Simulation summary

tetragonal Zr5Mo (P4/mmm, No. 123)
functional: PBEsol
lowest ω_opt(Γ) (< 0 if imaginary): 43.25 cm^-1

orthorhombic CsK2CdF5 (Immm, No. 71)
functional: PBEsol
lowest ω_opt(Γ) (< 0 if imaginary): 36.78 cm^-1

hexagonal Rb2NaAs (P6_3/mmc, No. 194)
functional: PBEsol
lowest ω_opt(Γ) (< 0 if imaginary): 44.22 cm^-1

monoclinic Hf2TaSe4Te2 (C2/m, No. 12)
functional: rVV10
lowest ω_opt(Γ) (< 0 if imaginary): 52.13 cm^-1

monoclinic MgVI4 (P2/m, No. 10)
functional: MACE-MPA-0+D3(BJ) (machine-learned potential)
lowest ω_opt(Γ) (< 0 if imaginary): 60.40 cm^-1

rhombohedral AuInBi (R-3m, No. 166)
functional: PBEsol
lowest ω_opt(Γ) (< 0 if imaginary): 36.47 cm^-1

Ca2MnBiO6 (C2/m)
functional: PBEsol
remark: not the ground state
lowest ω_opt(Γ) (< 0 if imaginary): -51.15 cm^-1

monoclinic BaSbSe2F (P2_1/c, No. 14)
functional: SevenNet-0+D3(BJ) (machine-learned potential)
lowest ω_opt(Γ) (< 0 if imaginary): 14.17 cm^-1

rhombohedral Fe2PtNi (R-3m, No. 166)
functional: MACE-MPA-0 (machine-learned potential)
lowest ω_opt(Γ) (< 0 if imaginary): 64.11 cm^-1

Mo3S3SeTe2 (Cm)
functional: PET-MAD-S 1.6+D3(BJ) (machine-learned potential)
lowest ω_opt(Γ) (< 0 if imaginary): 102.4 cm^-1

Ti2Mo2N3 (I4/mmm)
functional: PBEsol
lowest ω_opt(Γ) (< 0 if imaginary): 133.0 cm^-1

monoclinic InAl2P2As (Cm, No. 8)
functional: PBEsol
lowest ω_opt(Γ) (< 0 if imaginary): 77.43 cm^-1

HfTiInN (P-3m1)
functional: PET-MAD-S 1.6 (machine-learned potential)
lowest ω_opt(Γ) (< 0 if imaginary): 58.83 cm^-1

tetragonal ZrNbSn (I4/mmm, No. 139)
functional: MACE-MPA-0 (machine-learned potential)
lowest ω_opt(Γ) (< 0 if imaginary): 75.28 cm^-1

tetragonal RuPt4Pd (P4/mmm, No. 123)
functional: PET-OMat-S (machine-learned potential)
lowest ω_opt(Γ) (< 0 if imaginary): 56.96 cm^-1

tetragonal Ta4WMo5 (P4/mmm, No. 123)
functional: PBEsol
lowest ω_opt(Γ) (< 0 if imaginary): 49.32 cm^-1

monoclinic In6GaBi2 (C2/m, No. 12)
functional: PBEsol
lowest ω_opt(Γ) (< 0 if imaginary): 19.29 cm^-1

ZrMnPt2 (I-4m2)
functional: PET-OMat-S (machine-learned potential)
lowest ω_opt(Γ) (< 0 if imaginary): 103.0 cm^-1

hexagonal Ta2NiAl3 (P6_3/mmc, No. 194)
functional: EAM (force field)
remark: doubtful: it relaxed to a cell whose proportions differ from the given one's by over 8%
lowest ω_opt(Γ) (< 0 if imaginary): -63.59 cm^-1

orthorhombic YSc4Hf (Amm2, No. 38)
functional: SevenNet-l3i5 (machine-learned potential)
lowest ω_opt(Γ) (< 0 if imaginary): 64.47 cm^-1

Sc2TeSe (P-6m2)
functional: PET-OMat-S (machine-learned potential)
lowest ω_opt(Γ) (< 0 if imaginary): 127.5 cm^-1

hexagonal Sc6RuP2 (P-62m, No. 189)
functional: MACE-MPA-0 (machine-learned potential)
lowest ω_opt(Γ) (< 0 if imaginary): 86.39 cm^-1

monoclinic Sc4CN (C2/m, No. 12)
functional: MACE-MPA-0 (machine-learned potential)
lowest ω_opt(Γ) (< 0 if imaginary): 168.7 cm^-1

monoclinic TiPt2Zn2 (C2/m, No. 12)
functional: SevenNet-l3i5 (machine-learned potential)
lowest ω_opt(Γ) (< 0 if imaginary): 94.45 cm^-1